Computed values

Within HSE06, Cs2ZnCl4F in P4/mmm, no. 123 (remark: doubtful: the cell and its end members may not have kept one structure) is found to have an alloy formation enthalpy from the P4/mmm parent compounds Cs2ZnF5 and Cs2ZnCl5 of 7.443 meV atom⁻¹.

Cs2ZnCl3F2 in Amm2, no. 38 was studied in r2SCAN+SOC (remark: doubtful: the cell and its end members may not have kept one structure), where its alloy formation enthalpy from the P4/mmm parent compounds Cs2ZnF5 and Cs2ZnCl5 equals 0.191 meV atom⁻¹.